DFT results

{Ca8Lu4}[Hf8](Al12)O48:Ce
functional: PBEsol
lattice constant of the host: 12.351 Å

garnet phosphor {Ca₇Lu₅}[Mg₃Sc₃Al₂](Si₁₀Al₂)O₄₈ activated with cerium
functional: PBEsol
lattice constant of the host: 12.012 Å

garnet phosphor {Lu₁₂}[Al₈](Al₁₂)O₄₈ activated with cerium
functional: VASP (PBE)
lattice constant of the host: 11.956 Å
emission energy: 2.534 eV

garnet phosphor {Lu₁₂}[Ga₈](Al₁₂)O₄₈ activated with cerium
functional: PBEsol
lattice constant of the host: 11.961 Å

garnet phosphor {Y₁₂}[Sc₆Al₂](Al₁₂)O₄₈ activated with cerium
functional: PBEsol
lattice constant of the host: 12.218 Å

garnet phosphor {Ca₁₀Lu₁Y₁}[Al₃Sc₃Mg₂](Si₁₂)O₄₈ activated with cerium
functional: PBEsol
lattice constant of the host: 12.025 Å

garnet phosphor {Lu₆Y₆}[Al₄Mg₂Sc₂](Al₅Ga₅Si₂)O₄₈ activated with cerium
functional: VASP (LDA)
lattice constant of the host: 11.966 Å
emission energy: 2.551 eV
vibrational width at 300 K: 231 meV

garnet phosphor {Ca₉Y₃}[Al₈](Si₉Al₃)O₄₈ activated with cerium
functional: PBEsol
lattice constant of the host: 11.892 Å